Computed values

According to GGA-PBE, carbon-site nitrogen (site 3 of 5) in MoSi<sub>4</sub>C<sub>5</sub> in P3m1 (1 in 20) has a N(E) within ~0.4 eV of E<sub>F</sub> of 0.256 states/eV per atom.
According to vdW-DF-cx, the (100) face of ordered PbSe<sub>0.2</sub>Te<sub>0.8</sub> in C2/m (19.8 Å film) has an electron affinity χ of 3.97 eV.
According to MACE-MPA-0 (machine-learned potential), sodium-site calcium in NaBaPdH<sub>3</sub> in P6<sub>3</sub>/mmc (1 in 6) has an energy of substitution of -0.91 eV.
According to GGA-PBE, germanium-site lead (site 3 of 3) in ZrCo<sub>6</sub>Ge<sub>6</sub> in P-31m (1 in 18) has a N(E) within ~0.4 eV of E<sub>F</sub> of 0.774 states/eV per atom.
According to r²SCAN, carbon-site antimony in 2H-SiC in P6<sub>3</sub>mc (1 in 24) has a unit-cell parameter a of 3.116 Å, a length of lattice vector c of 5.137 Å, a mean dopant-site bond length (CN = 4) of 2.341 Å and a volume change per atom of 4.538 %.
According to PBE0@PBE, In<sub>2</sub>AlP<sub>2</sub>Sb in Imm2 has a calculated band gap of 1.60 eV.
According to r²SCAN, a nanosheet of 1T-HfS<sub>2</sub> (2 layers) has an IP of 6.64 eV.
According to GGA-PBEsol, cadmium-site aluminum (site 2 of 2) in ordered Cd<sub>0.5</sub>Hg<sub>0.5</sub>Se in P3m1 (1 in 8) has a unit-cell parameter a of 4.317 Å, a length of lattice vector c of 14.14 Å, a mean dopant-site bond length (CN = 4) of 2.455 Å and a volume change per atom of -0.306 %.
According to GGA-PBEsol, a nanosheet of MnZnCl<sub>4</sub> has a highest spin magnetic moment among all atomic sites of 4.422 μB.
According to PBE+D3(BJ), a sheet of MoReS4 in Cm (1 layer) has an E<sub>vac</sub> − E<sub>F</sub> of 4.52 eV.
According to GGA-PBEsol, Bi<sub>3</sub>Se<sub>2</sub>S in P-3m1 (remark: without LO-TO splitting) has a highest Γ-point phonon frequency of 194 cm-1.
According to HSE06@PBE, the (100) surface of GeSi2N4 in P21/m (13.5 Å film) has an IP of 7.76 eV.
According to GGA-PBE, ordered Ta<sub>0.75</sub>Nb<sub>0.25</sub>Bi in C2 has a mean atomic volume of 23.2 Å3/atom.
According to GGA-PBE, TiC<sub>2</sub>O<sub>6</sub> in C222 has a ρ of 2.667 g cm⁻³, an average nearest-neighbor distance ⟨d<sub>NN</sub>⟩ of 1.429 Å, a unit-cell parameter a of 4.288 Å, a lattice parameter b of 9.031 Å, a length of lattice vector c of 5.398 Å and a mean bond length at the C site for 4-fold coordination of 1.398 Å.
At the GGA-PBEsol level, a neutral In vacancy in In2GaAlO6 in P-6m2 (30-atom cell) shows a total spin moment m<sub>s</sub> of the cell of 3 μB and a highest spin magnetic moment among all atomic sites of 0.297 μB.
According to GGA-PBE, a thin (111)-oriented layer of Ag<sub>3</sub>In (about 10 Å thick, with Sn for the outermost In) has an E<sub>vac</sub> − E<sub>F</sub> of 4.35 eV.